Calculated properties

At the rev-vdW-DF2 level, the Co(CH3C(O)CHC(CH2)O) adspecies on (0001)-oriented Co shows a d_min(Co_ads-Co_surf) of 2.21 Å, a smallest bond length between C of the adsorbate and Co of the surface of 2.05 Å, a smallest bond length between O of the adsorbate and Co of the surface of 1.99 Å, a d_max(C-C) within the adsorbate of 1.50 Å, a Co–O bond distance in the adsorbate of 1.87 Å and a longest C-O bond length in the adsorbate of 1.36 Å.